| compound | space group | case | theory | remark | result |
|---|---|---|---|---|---|
| m-HfO2 | - | S_O–C_O center, net charge +2, at the O lattice position having 3 Hf atoms 2.04 to 2.14 Å away | DFT (r2SCAN) | - | Bader effective charge of an individual O atom at a distance of 2.0 Å from the defect center -1.19 e; Bader effective charge of an individual Hf atom at a distance of 2.1 Å from the defect center 2.39 e; Bader effective charge of an individual Hf atom at a distance of 2.5 Å from the defect center 2.60 e; Bader effective charge of an individual O atom at a distance of 2.7 Å from the defect center -1.33 e; Bader effective charge of an individual O atom at a distance of 3.0 Å from the defect center -1.35 e; average Bader charge of 2 Hf atoms 3.1 Å from the defect center 2.59 e |
| (101) surface of α-cristobalite SiO2 with a single-silanol density of 4.9 nm⁻² | - | surface O atom (bonded to Si, and to Ti of the adsorbate; 0.2 Å below the adsorbate-free surface's top heavy atom) beside the adsorbed product of the step O-Ti(C5Me5)(OMe)2* + O3 → O-Ti(OMe)2(C5Me5O3)* (earlier: Ti(C5Me5)(OMe)3 binds at O-H and loses OMe as MeOH), at a coverage of 0.61/nm² | r2SCAN on r2SCAN+rVV10 geometries | the product may have lower forms | ground-state Bader charge of O -1.41 e; Bader charge on core-ionised O, counting the hole's positive charge -0.83 e |
| sapphire (Al2O3) | - | Y_Al–Y_Al center, in the q = 0 charge state | DFT (r2SCAN) | - | Bader effective charge of an individual O atom at a distance of 3.3 Å from the defect center -1.60 e; Bader effective charge of an individual O atom at a distance of 3.5 Å from the defect center -1.63 e; Bader effective charge of an individual O atom at a distance of 3.6 Å from the defect center -1.60 e; Bader effective charge of an individual O atom at a distance of 3.7 Å from the defect center -1.68 e; Bader effective charge of an individual O atom at a distance of 4.0 Å from the defect center -1.63 e; Bader effective charge of an individual Al atom at a distance of 4.2 Å from the defect center 2.51 e |
| A-type La2O3 | - | Zr_La–Hf_La center, net charge 0, at the O lattice position having 4 La atoms 2.37 to 2.45 Å away | DFT (r2SCAN) | - | average Bader charge of 2 O atoms 3.8 Å from the defect center -1.42 e; Bader effective charge of an individual La atom at a distance of 4.0 Å from the defect center 2.10 e; Bader effective charge of an individual O atom at a distance of 4.0 Å from the defect center -1.42 e; Bader effective charge of an individual O atom at a distance of 4.4 Å from the defect center -1.42 e; Bader effective charge of an individual La atom at a distance of 5.7 Å from the defect center 2.08 e; Bader effective charge of an individual La atom at a distance of 5.8 Å from the defect center 2.08 e |
| rutile TiO2 | #136 | Mo_Ti, charge +2, atom: O with 1 Mo at 1.84 Å and 2 Ti at 2.10 to 2.12 Å, 1.8 Å from the defect | DFT (r2SCAN) | - | ground-state Bader charge of O -1.08 e; defect-induced change in the Bader charge on oxygen 0.09 e |
| wurtzite ZnO | - | Sn_Zn–Ag_Zn center, in the q = +1 charge state | DFT (r2SCAN) | - | Bader effective charge of an individual O atom at a distance of 3.5 Å from the defect center -1.28 e; Bader effective charge of an individual Zn atom at a distance of 4.0 Å from the defect center 1.23 e; average Bader charge of 2 Zn atoms 4.2 Å from the defect center 1.28 e; Bader effective charge of an individual O atom at a distance of 4.4 Å from the defect center -1.26 e; average Bader charge of 2 Zn atoms 4.4 Å from the defect center 1.27 e; average Bader charge of 2 O atoms 4.9 Å from the defect center -1.27 e |
| monoclinic ZrO2 | #14 | Nb_Zr–Ge_Zr center, charge -1, atom: O with 1 Nb at 1.95 Å and 2 Zr at 2.16 to 2.25 Å, 1.9 Å from the defect | DFT (r2SCAN) | - | ground-state Bader charge of O -1.24 e; defect-induced change in the Bader charge on oxygen 0.12 e |
| ordered Hf0.5Zr0.5O2 | #7 | Ga_Hf–C_O center, polar orthorhombic, layer-by-layer Hf/Zr ordering on (001), defect charge +3, O site (nearest neighbors: 2 Zr at 2.04–2.16 Å, 1 Hf at 2.13 Å) | DFT (r2SCAN) | - | Bader effective charge of an individual O atom at a distance of 1.8 Å from the defect center -1.28 e; Bader effective charge of an individual O atom at a distance of 2.0 Å from the defect center -1.28 e; Bader effective charge of an individual O atom at a distance of 2.3 Å from the defect center -1.33 e; Bader effective charge of an individual O atom at a distance of 2.4 Å from the defect center -1.30 e; net Bader charge of one oxygen atom located 2.5 Å from the center of the defect, for the lower-valued of 2 kinds of site there -1.38 e; q_Bader(O) for one atom 2.5 Å from the defect center (higher of 2 distinct values at this distance) -1.26 e |